DFT results

ScBr2Cl (C2/m) by r²SCAN+rVV10 → density 3.43 g/cm³, energy above competing phases 6 meV/atom, cohesive energy 4.26 eV/atom
RbMn2AsS (Cmmm) by r²SCAN+rVV10 → density 4.27 g/cm³, energy above competing phases 5 meV/atom, cohesive energy 3.73 eV/atom
K2Lu2GeSe5 (R3m) by r²SCAN+rVV10 → density 5.60 g/cm³, energy above competing phases 33 meV/atom, cohesive energy 4.47 eV/atom
NiSnF6 (R-3) by r²SCAN+U → density 4.68 g/cm³, energy above competing phases -72 meV/atom
FeAlF5 (C2/c) by r²SCAN+U → density 3.62 g/cm³, energy above competing phases 14 meV/atom
Hf2CuGaSb2 (P-4m2) by r2SCAN → density 9.78 g/cm³, energy above competing phases 263 meV/atom, cohesive energy 4.30 eV/atom, states at Fermi level 0.58 per eV per atom
Mg3H(BH4)5 (Cc) by r2SCAN → density 0.81 g/cm³, energy above competing phases 9 meV/atom, cohesive energy 3.18 eV/atom
CH3NCl5 (P-3m1) by r²SCAN+D4 → density 1.62 g/cm³, energy above competing phases 156 meV/atom
ThRhGe (Cmcm) by r2SCAN → density 10.56 g/cm³, energy above competing phases 10 meV/atom, cohesive energy 6.07 eV/atom, states at Fermi level 0.78 per eV per atom
VO2 (vanadium dioxide) (I4/mmm) by r²SCAN+U → density 2.47 g/cm³ [measured: VO2 (P21/c): density = 4.65 g/cm³]
CaIrO4 (Fdd2) by r2SCAN → density 6.55 g/cm³, cohesive energy 4.94 eV/atom
HfZrN2 (P4/mmm) by r2SCAN → density 10.46 g/cm³, energy above competing phases 64 meV/atom, cohesive energy 7.31 eV/atom, states at Fermi level 0.31 per eV per atom
MnAu (P4/mmm) by PBE → density 12.73 g/cm³, energy above competing phases 29 meV/atom, cohesive energy 3.52 eV/atom, states at Fermi level 0.48 per eV per atom
Th2Bi (P4/nmm) by r²SCAN+rVV10 → density 11.65 g/cm³, cohesive energy 5.56 eV/atom, states at Fermi level 0.98 per eV per atom
Ba3Gd2O5Br2 (I4/mmm) by r²SCAN+rVV10 → density 6.24 g/cm³, energy above competing phases 21 meV/atom, cohesive energy 5.90 eV/atom
MnFe4Se4 (P-43m) by r2SCAN → density 5.31 g/cm³, energy above competing phases 174 meV/atom, cohesive energy 3.86 eV/atom